Computed values

Calculations on Co₄Ni₄As₃P (I4mm, tetragonal) with hybrid DFT (HSE06) yield an energy of mixing from CoNiP and CoNiAs in the P4/nmm structure of 6.188 meV/atom.